Calculated properties

r²SCAN gives Ge1 O3 Sr1 in I41/a, tetragonal a crystal density of 5.15 g/cm^3, an energy relative to competing phases of 71 meV atom⁻¹ and an atomisation energy per atom of 5.29 eV/atom. In the lab, Ge1 O3 Sr1 (triclinic, P-1) shows a density of 4.47 g/cm³ (direct density measurement).
r2SCAN+rVV10 predicts that Na2MoO2F4·H2O in P212121, orthorhombic has a bulk elastic modulus of 26 GPa.
r²SCAN predicts that the (100) surface plane of Al1 O3 Rb3 in P-1, triclinic has a surface formation energy of 0.26 J m-2.
r²SCAN predicts that O32 Sm2 Sr29 in I4/mmm, tetragonal has a crystal density of 5.12 g/cm^3.
r²SCAN gives Ti2Si2SeS in P4mm a volume per atom of 15.7 Å^3/atom.
r2SCAN+U+rVV10 gives CsCu3O2 in R-3m a crystal density of 5.37 g/cm^3.
r2SCAN+rVV10 gives Ca4 I12 Li1 Na1 Rb2 in P21/c, monoclinic an elongation of the equilibrium crystal shape of 1.13, a flatness of the Wulff polyhedron of 1.08, an area fraction of the dominant facet family in the Wulff shape of 19 %, an average surface energy γ_avg of the Wulff particle of 0.26 J m-2, a formation energy ΔEf for a 5 nm crystallite of -1.649 eV/atom and a Wulff crystal sphericity of 0.95.
r2SCANh predicts that Ba3 Hf2 O9 Pd1 in P-3m1, trigonal has a theoretical minimum vertical gap between the valence and conduction bands of 3.16 eV, a theoretical fundamental gap including spin–orbit effects of 3.11 eV, a crystal density of 8.16 g/cm^3 and an energy relative to competing phases of 10 meV atom⁻¹.
HSE predicts that Ir2 P2 Ra1 in P3221, trigonal has a theoretical band gap of 0.37 eV.
r²SCAN predicts that the (110) surface of Cu2CdGe3S8 in P1 (remark: may be polar) has a surface formation energy of 0.43 J m-2.
HSE predicts that Se3 Sr1 Zr1 in Pnma, orthorhombic has a theoretical band gap of 0.82 eV.
r²SCAN predicts that N9 Sc5 Zn6 in R-3m, rhombohedral has a volume per atom of 11.5 Å^3/atom.
r²SCAN gives the (10-17) surface plane of Hf7 N1 in P63/mmc, hexagonal a surface formation energy of 1.98 J m-2.
r²SCAN gives the (211) surface plane of Cd1 Ni4 Zr1 in F-43m, cubic (nonmagnetic calculation) a surface formation energy of 2.16 J m-2.
r2SCAN with independent particles and HSE06's gap, where absorption reaches 1 per μm predicts that LiSrCaMg2AlN4 in P2/m (gap: HSE06, wavelength: 589, thickness: 500) (remark: by direct transitions alone, 0.20 eV above the indirect gap) has a photon energy at which the absorption coefficient reaches 1 μm⁻¹ of 3.59 eV.
r²SCAN gives V2Sb in I4/mmm (elements: metals) a lowest energy change on exchanging the positions of two dissimilar atoms of 3.60 eV.